First-principles data

r2SCAN run on IO6PtRb [P312], (11-20)-plane biaxial strain: -1.6% finished: computed lowest direct bandgap = 2.635 eV